Formula & Space group & Case & Functional & Defect formation enthalpy ΔHf [eV] \\
\hline
Mg-Rh-Ni compound Mg4Rh3Ni & R-3m & neutral vacancy on the Rh sublattice (8-fold site), relative to the pure elements, supercell of 32 atoms & r2SCAN & 1.19 \\